{"formula": "hydroxyl-covered wurtzite-type ZnO(0001) bearing 5.6 bridge-bonded OH groups per square nanometer", "case": "C atom (in CH4GaO; bonded to 3 H and Ga) of the adsorbed product of the step O-GaMe2* + H2O → O-GaMe(OH)* + CH4 (earlier: GaMe3 binds at O-H and loses Me as CH4), coverage 0.92 per nm²", "xc": "HSE06 ΔSCF on r2SCAN+rVV10 geometries", "remark": "its lab check passed, but had no case like this; the slab has an unscreened polarization field; the slab's own field lowers the top's lines by roughly 0.2 eV against the substrate's; the product may have lower forms", "C 1s binding energy (referenced to the vacuum level of the adsorbate-free surface, calibrated to one measured line) [eV]": 287.57}